RPBE run on pseudomorphic Mo on Nb(110) (remark: the same calculation in r2SCAN+rVV10 missed its lab check on wetting) finished: film growth energy per atom for ML 1 with unstrained bulk metal as the reference (negative sign = wetting) = 0.25 eV, ΔEf (ML 2) per atom vs. unstrained bulk metal = 0.05 eV, ΔEf (ML 3) per atom vs. unstrained bulk metal = 0.09 eV, change in surface energy on adding the first monolayer, relative to the bulk metal = 0.50 J/m2, binding energy per atom of the first monolayer relative to free atoms (positive = bound) = 5.41 eV, energy per atom to bury the first monolayer beneath the top substrate layer = -0.30 eV
HSE06 hybrid DFT run on α-quartz SiO2 [P3221], vanadium (V, which isn't a vacancy) on Si's site, in its lowest form at each charge (remark: the supercell may bias an open shell's anisotropy; not checked against measurements) finished: ΔE_form at ε_vol = -1.5% (hydrostatic), q = -1, EF at VBM = 50 meV, ΔE_form at ε_vol = +1.5% (hydrostatic), q = -1, EF at VBM = -51 meV, change in defect formation energy at -2% biaxial strain in the (001) plane for charge state -1, with the Fermi level at the VBM = 133 meV, change in defect formation energy at +2% biaxial strain in the (001) plane for charge state -1, with the Fermi level at the VBM = -151 meV, formation enthalpy change of the defect in charge state -1 with uniaxial loading along [100] to -1% strain, preferred orientation, Fermi energy at the valence-band edge = 2 meV, formation enthalpy change of the defect in charge state -1 with uniaxial loading along [100] to +1% strain, preferred orientation, Fermi energy at the valence-band edge = -63 meV
scalar-relativistic r²SCAN run on isolated neutral He–Y diatomic system, lowest-energy electronic solution found finished: energy of the highest occupied orbital at an internuclear distance of 2.2 Å = -3.18 eV, energy of the highest occupied orbital at an internuclear distance of 2.4 Å = -3.17 eV, energy of the highest occupied orbital at an internuclear distance of 2.6 Å = -3.17 eV, energy of the highest occupied orbital at an internuclear distance of 2.8 Å = -3.16 eV, energy of the highest occupied orbital at an internuclear distance of 3 Å = -3.17 eV, energy of the highest occupied orbital at an internuclear distance of 3.25 Å = -3.17 eV
transition-state theory on PBE0-D3(BJ) run on the gas-phase reaction Sn(NEt2)4 + H2O → Sn(NEt2)3(OH) + HNEt2 (remark: not checked against measurements; the barrier from the reactants' complex may be much higher) finished: decadic logarithm of the rate per molecule (s⁻¹) at T = 200 °C with 100 Pa of the co-reactant = 1.6, decadic logarithm of the rate per molecule (s⁻¹) at T = 300 °C with 100 Pa of the co-reactant = 1.7, decadic logarithm of the rate per molecule (s⁻¹) at T = 400 °C with 100 Pa of the co-reactant = 1.7
r²SCAN on r²SCAN+rVV10 geometries run on bare (110)-oriented molybdenum surface, intact adsorbed HNMe2, coverage 0.89 × 10¹⁴ cm⁻² finished: work function with the adsorbate present = 3.75 eV
CCSD(T)//ωB97X-D3(BJ) run on the gas-phase dissociative electron attachment e⁻ + SiH2Cl → SiH2⁻ + Cl (remark: not checked against measurements) finished: 0 K thermochemical threshold energy = 2.56 eV
LAK on r²SCAN geometries run on amorphous InGaZnO4 (cooled at 270 K/ps), In atom (bonded to 5 O; 3.42 Å from the defect) at an O vacancy holding two H (charge +2; as one H on metal and a hydroxyl; the missing O was bonded to 1 In, 1 Ga and 2 Zn; nearest metals Ga at 1.8 Å, In at 2.1 Å, Zn at 2.4 Å, Zn at 2.5 Å and In at 3.5 Å) (remark: such values missed their lab check, which had only other elements; a learned potential made the glass) finished: ¹¹⁵In quadrupole coupling C_Q (eQV_zz/h) = -97 MHz
optB88-vdW//rev-vdW-DF2 run on surface reaction Ru(PF2)2(PF3)_ads → Ru(PF2)2_ads + PF3_ads over Ru(0001) (remark: the same calculation in rev-vdW-DF2 missed its lab check; a ligand is bound by another atom than usual) finished: reaction barrier measured from the adsorbed reactant = 0.44 eV
r²SCAN-D4//ωB97X-D3(BJ) run on the gas-phase dissociative electron attachment e⁻ + ZnEtF → ZnF + C2H5⁻ (remark: not checked against measurements) finished: 0 K thermochemical threshold energy = 3.23 eV
r²SCAN + T-matrix and Boltzmann transport run on 3C-SiC [F-43m], Ca on Si's site, charge -1, 1 unpaired electron, no free-carrier scattering (remark: this method missed its lab check on dopants that give free carriers; the defect's scattering is probably a little low; leaves out scattering by the defect's spin or reorientation; may not be converged in the phonon mesh) finished: κL at 300 K with 1 × 10¹⁷ defects/cm³ = 502 W/(m·K), kL (300 K, defect conc. 1e18 cm⁻³) = 480 W/(m·K), κph (T = 300 K, n_def = 1 × 10¹⁹ cm⁻³) = 386 W/(m·K), phonon thermal conductivity at 300 K and a defect density of 1 × 10²⁰ cm⁻³ = 222 W/(m·K)
DFT (PBEsol) run on H segregant at the N-terminated Mo(110)/TiN(111) coincidence interface, one impurity atom per 0.98 nm², near-coincidence match of 14:13 surface cells, in-plane rotation 0.8°, misfit accommodated by straining TiN 0.2% and -2.7% (remark: not checked against measurements; an idealized interface, with no sites tried inside the TiN) finished: E_seg at the most stable segregation site, relative to an interstitial site in bulk Mo (negative if bound) = -0.78 eV
ωB97M(2)//PBE0-D3(BJ) run on gas-phase reaction SiCl4 + H2O → SiCl3(OH) + HCl (remark: not checked against measurements; the barrier from the reactants' complex may be much higher) finished: Δ‡H (one step, 298 K, from separated reactants) = 93.2 kJ mol⁻¹
scalar-relativistic PBE0 run on isolated neutral Ar–Rh diatomic system, pair energy minus the sum of the isolated-atom energies, lowest state found (remark: not checked against measurements) finished: interatomic potential at 0.6 Å = 838.9 eV, interatomic potential at 0.7 Å = 506.8 eV, interatomic potential at 0.8 Å = 301.4 eV, interatomic potential at 0.9 Å = 180.9 eV, interatomic potential at 1 Å = 112.0 eV, interatomic potential at 1.1 Å = 71.57 eV
PBE0-D3(BJ)//ωB97X-D3(BJ) run on gas-phase ion-pair formation e⁻ + TiCl(OMe)2 → Ti(OMe)2⁺ + Cl⁻ + e⁻ (remark: not checked against measurements) finished: 0 K thermochemical threshold energy = 7.73 eV
r²SCAN+rVV10 run on substrate-free HfO2 film 4 cation layers thick, cut parallel to the (112) plane of the tetragonal P42/nmc crystal, indices defined for lattice constants 3.6, 3.6, 5.2 Å, nothing adsorbed (remark: not checked against measurements; the film left that phase as it relaxed, and what it became depends on the search) finished: surface excess energy per unit area relative to the parent crystal, averaged over both sides = 1.765 J/m2, energy above the bulk monoclinic (P21/c) polymorph = 1129.2 meV per cation, vacuum-level difference ΔE_vac between the two sides (absolute value) = 0.00 eV
r²SCAN ΔSCF on r²SCAN+rVV10 geometries run on bare (111)-oriented copper surface, surface Cu atom (bonded to H and 9 Cu; level with the adsorbate-free surface's top heavy atom; one of 3 alike) beside reacted SiH3Cl (split into ClH2Si (on Cu) and H (on Cu)), coverage 1.14 × 10¹⁴ cm⁻² (remark: its lab check passed, but had no case like this; other products may be lower) finished: Cu 2p3/2 core-level binding energy relative to EF (calibrated against one experimental peak) = 932.74 eV, Cu 2p3/2 core-level shift with respect to the substrate line = -0.06 eV, initial-state part of BE(Cu 2p3/2) − BE(substrate Cu 2p3/2) = -0.15 eV, relaxation contribution to the Cu 2p3/2 chemical shift with respect to the substrate peak = 0.09 eV
rev-vdW-DF2 run on the reaction Rh(acac)(CO)2* + O* → Rh(CH3C(O)CHC(CH2)O)(CO)2* + OH* on Rh(211), acac: acetylacetonate (remark: this method puts whole depositions too far uphill) finished: ΔE_rxn (species adsorbed separately) = -0.39 eV
transition-state theory on optB88-vdW//r²SCAN+rVV10 run on Co (0001), bare, reaction Mo(C6H6)2 → C12H11Mo* + H* (by C-H scission), 0.84 nm² slab cell, gas phase at 10 Pa (remark: r2SCAN+rVV10 missed its lab check on sticking probabilities; a higher saddle may lie on the way; crowded by its periodic images) finished: log10 of the reverse rate constant in s⁻¹ at 250 °C = 7.8
r²SCAN+rVV10 run on (0001) face of β-Si3N4 bearing 6.0 NH2 and 6.0 NH per 100 Å², reaction N-H* + SiHCl3 → N-SiCl3* + H2 (first ligand exchange), in-plane supercell area of 1.50 nm² finished: top of the slab's occupied states referenced to vacuum before the step = -4.24 eV, E_LUMO − E_vac of the slab before reaction = -0.54 eV, E_HOMO − E_vac of the slab after the reaction step with any gaseous product removed = -4.87 eV, slab LUMO energy relative to vacuum after the reaction step (any gaseous product removed) = -0.96 eV
CCSD(T)//ωB97X-D3(BJ) run on the gas-phase dissociative electron attachment e⁻ + PtOCl → PtCl + O⁻ (remark: not checked against measurements; some of this molecule's thresholds have a large triples correction; a ground state's spin is unsure) finished: 0 K thermochemical threshold energy = 2.69 eV
HSE06 on r²SCAN geometries run on a-In-Ga-O (cation ratio In:Ga = 1:1), O atom (bonded to 2 Ga; 3.60 Å from the defect) at an O vacancy holding one H (charge +1; as H on metal; the missing O was bonded to 3 In; nearest metals In at 2.0 Å, In at 2.1 Å, In at 2.5 Å, Ga at 3.2 Å and In at 3.5 Å) (remark: such values missed their lab check; a learned potential made the glass) finished: ¹⁷O NMR quadrupolar coupling parameter C_Q = -5.61 MHz
CCSD(T)//ωB97X-D3(BJ) run on gas-phase activation of H2O by Ir(acac) to give the oxidative addition product IrH(acac)(OH), acac: acetylacetonate (remark: the same calculation in ωB97M-V missed its lab check on activation energies; its basis overbinds saddles with such heavy atoms, so the barrier is probably too low) finished: enthalpy of activation at 298 K (singlet pathway, from separated reactants) = -62.2 kJ mol⁻¹
DD-PBE0 run on an O vacancy in amorphous In-Ga-Zn oxide (In:Ga:Zn = 10:1:1), 177-atom sample no. 4 (remark: a learned potential made the glass; not checked against measurements) finished: E_CBM − ε(+2/0), each charge state in its own ground-state site = -0.36 eV
B3LYP-D4/C-PCM run on the first intermediate in the aqueous cleavage of the Si-N bond of Si(OH)3-NH2 (a cluster model of silicon nitride) by acid hydrolysis with H3O⁺, 4 further explicit waters, etchant at 1 mol/L, associative path; at this point: adduct finished: distance between the central Si and the leaving N = 1.930 Å